Computed values

amorphous 3:1:2 indium-gallium-zinc oxide, O atom (bonded to 2 In and 1 Ga at 1.91 to 2.10 Å), defect-free, melt-quenched sample 4
functional: HSE06 on r2SCAN geometries
remark: such values missed their lab check; a learned potential made the glass
quadrupole coupling C_Q of ¹⁷O: 5.30 MHz

a-InZnO (In:Zn = 1:3), O atom (neighbours Zn at 1.84 Å (which has 3 O), Zn at 2.00 Å (4 O), Zn at 2.04 Å (4 O), Zn at 2.06 Å (4 O); 2.66 Å from the defect) at an O vacancy holding two H (charge +1; as two H on metals; the missing O was bonded to 4 Zn; nearest metals Zn at 1.7 Å, Zn at 2.0 Å, Zn at 2.5 Å, Zn at 3.2 Å and Zn at 3.5 Å)
functional: r2SCAN meta-GGA
remark: a learned potential made the glass; the structure isn't a minimum in HSE06; this form is never the stable one in HSE06
net s spin on the atom (in its PAW sphere): 0.002 electrons
net p spin on the atom (in its PAW sphere): 0.065 electrons

TS3 (Si–N bond cleavage by NH3, Si nitride model cluster Si(NH2)3-N(SiH3)2, aqueous phase), 3 further explicit waters, etchant at 1 mol/L, associative path; at this point: Si-N breaks and H transfer
functional: B3LYP-D4/C-PCM
Si-N distance (bond to the leaving group): 2.676 Å
magnitude of the imaginary frequency: 128 cm-1

single Co adatom on Ru(0001) with Si in a quarter of its top layer
functional: transition-state theory on r2SCAN+rVV10 with PBEsol's prefactor
remark: not checked against measurements; the slab's magnetism may be an artefact; the added element's arrangement is assumed
rate per path of hopping in the easiest direction (25 °C): 6.9e+07 s⁻¹
rate per path of hopping in the easiest direction (100 °C): 6.5e+08 s⁻¹
rate per path of hopping in the easiest direction (250 °C): 8.4e+09 s⁻¹
rate per path of hopping in the easiest direction (400 °C): 3.5e+10 s⁻¹

hydroxylated (-111) surface of monoclinic ZrO2 with 4.5 bridging OH groups per nm², surface Zr atom (bonded to 7 O; 1.6 Å below the adsorbate-free surface's top heavy atom) beside reacted HCOOH (split into CHO2 (on Zr) and H (on O)), areal coverage of 0.75 per square nanometer
functional: r2SCAN on r2SCAN+rVV10 geometries
remark: other products may be lower
Bader charge of Zr (ground state): 2.66 e
Bader charge of Zr (with the core hole, counting its charge): 2.72 e

gas-phase dissociative ionization e⁻ + SiMe3(CF3) → SiMe2(CF3) + CH3⁺ + 2 e⁻
functional: PBE0-D3(BJ)//ωB97X-D3(BJ)
remark: not checked against measurements
thermochemical threshold energy at 0 K: 13.85 eV

thermal Al3Ti ALD on Al-terminated Al3Ti(110) with Ti(CH3CH(CH3)O)4 as the titanium precursor and Al(C2H5)3 as the subsequent co-reactant, doses: 10 Pa for 2 s then 100 Pa for 10 s, with 5 s purges
functional: a mean-field microkinetic model on rev-vdW-DF2 (worse than guessing on published processes)
remark: this model missed its lab check; the model has no sink for the precursor's carbon, so any that stays limits growth; saturation is unsure, as dense layers rebuild the surface; no growth of Al3Ti, with solid TiC favoured; that may be false, as this functional puts deposition too far uphill; not yet steady
net Al growth per cycle (100 °C): -0.011 atoms/nm²
net Ti growth per cycle (100 °C): 0.017 atoms/nm²
net Al growth per cycle (300 °C): 0.013 atoms/nm²
net Ti growth per cycle (300 °C): 0.00 atoms/nm²

N dangling bond (backed by two Si) with added H near the interface of SiO2 on Si3N4, 2.9 angstroms inside the Si3N4 (amorphous) from interface 2
functional: r2SCAN meta-GGA
remark: one site in one model; this method missed its lab check
N-H bond length (charge state 0): 1.015 Å
harmonic N-H stretch wavenumber (charge state 0): 3466 cm-1
anharmonic N-H stretch wavenumber (charge state 0): 3290 cm-1
harmonic N-D stretch wavenumber (charge state 0): 2533 cm-1
anharmonic N-D stretch wavenumber (charge state 0): 2439 cm-1